DFT results

KAs₂ (space group C2/m), Ba dopant on a K site, 1 in 12 / HSE06 (remark: doubtful: it includes the strain energy of another functional's geometry) / substitution energy: -0.2 eV
CuCdAlTe₃ (space group Cm), Mn dopant on a Cu site, 1 in 6 / PET-OMat-S (machine-learned potential) / substitution energy: 0.5 eV
K2Ti2O5 (space group C2/m), P substituting for O (next to 1 Ti), 1 in 20 / WC (remark: doubtful: it includes the strain energy of another functional's geometry) / substitution energy: 6.0 eV
Y8BTe4Se3 (space group R-3m), P substituting for Te (site 1 of 2), 1 in 8 / r2SCAN / substitution energy: 0.9 eV
TiRh₃ (space group Pm3̄m), Al dopant on a Ti site, 1 in 8 / MACE-MPA-0 (machine-learned potential) / substitution energy: 0.5 eV
SnSb₂Te₄ (space group R3̄m), Pt dopant on a Sb site, 1 in 8 / LDA (remark: doubtful: it includes the strain energy of another functional's geometry) / substitution energy: 0.4 eV
Ti3TaGa2N2 (space group P3m1), Sn substituting for Ti (site 2 of 3), 1 in 12 / HSE06 / substitution energy: 4.8 eV
Ba₃SeO₆ (space group R3̄), Cs dopant on a Ba site (6-fold site), 1 in 9 / mBEEF / substitution energy: 4.9 eV
Ta₃Nb₃Co₇ (space group R3m), W dopant on a Ta site (16-fold site), 1 in 12 / SevenNet-0 (machine-learned potential) / substitution energy: 0.3 eV
cubic perovskite SrSiO₃, Ge dopant on a Si site, 1 in 8 / SG4 / substitution energy: 2.8 eV
MgGeP₂ (space group I4̄2d), vanadium dopant on a Mg site, 1 in 8 / r2SCAN / substitution energy: 1.3 eV
Hf₄FeP (space group P4/mcc), C dopant on a P site, 1 in 4 / r2SCAN / substitution energy: 2.8 eV
Nb₃Mo₄ (space group R3̄), W dopant on a Nb site, 1 in 12 / HSE06 / substitution energy: 0.1 eV
Nb3S4 (space group P63/m), B substituting for S (6-fold site), 1 in 16 / SevenNet-0 (machine-learned potential) / substitution energy: 1.1 eV
CsTe (space group Pbam), Se substituting for Te, 1 in 16 / HSE06 / substitution energy: -0.1 eV
ordered InAs₀.₂Sb₀.₈ (space group I4̄), Te dopant on a Sb site, 1 in 12 / HSE06 (remark: doubtful) / substitution energy: 0.3 eV
La₆In₂CO (space group Fm3̄m), Si dopant on a C site, 1 in 4 / PBEsol (remark: doubtful) / substitution energy: 1.2 eV
Ni3Si (space group Pm-3m), Ti substituting for Si, 1 in 8 / r2SCAN / substitution energy: 0.1 eV
Ti₄MnSe₈ (space group R3̄m), Pb dopant on a Ti site (site 2 of 2), 1 in 16 / r2SCAN (remark: doubtful) / substitution energy: 3.2 eV
Ca6Mg5Al (space group C2/m), Zn substituting for Mg (site 1 of 3), 1 in 10 / HSE06 (remark: doubtful: it includes the strain energy of another functional's geometry) / substitution energy: -0.1 eV
Th3Sb4 (space group I-43d), Ge substituting for Sb, 1 in 16 / PET-OMat-S (machine-learned potential) / substitution energy: 0.5 eV
Mn₂Co₃Ge (space group P3̄m1), Sb dopant on a Ge site, 1 in 6 / HSE06 (remark: doubtful: it includes the strain energy of another functional's geometry) / substitution energy: -0.2 eV
Ti₂WMoSe₈ (space group Imm2), Pb dopant on a Ti site, 1 in 4 / LDA (remark: doubtful: it includes the strain energy of another functional's geometry) / substitution energy: 4.4 eV
Mg2Cd3ZnS6 (space group P3m1), In substituting for Cd (site 1 of 3), 1 in 12 / PBEsol / substitution energy: 1.1 eV
Y2Cr2C3 (space group C2/m), N substituting for C (3-fold site), 1 in 12 / r2SCAN / substitution energy: -1.4 eV
Ba₂IrZnO₆ (space group Fm3̄m), F dopant on an O site, 1 in 18 / PBEsol (remark: not the ground state) / substitution energy: -1.5 eV
HfRh₄Zn₂Al (space group P4/mmm), Cd dopant on an Al site, 1 in 4 / r2SCAN / substitution energy: 2.3 eV
Y₆In₂C (space group Fm3̄m), N dopant on a C site, 1 in 4 / PBEsol / substitution energy: -2.3 eV
orthorhombic LaVO₃, As dopant on an O site (5-fold site), 1 in 24 / r2SCAN (remark: not the ground state) / substitution energy: 7.1 eV
rock-salt YS (space group Fm-3m), Te substituting for S, 1 in 16 / LDA / substitution energy: 2.5 eV
α-CuInSe₂, Y dopant on an In site, 1 in 8 / PBEsol / substitution energy: -2.2 eV
CsCdInP2 (space group C2/m), S substituting for P (3-fold site), 1 in 12 / HSE06 / substitution energy: -0.5 eV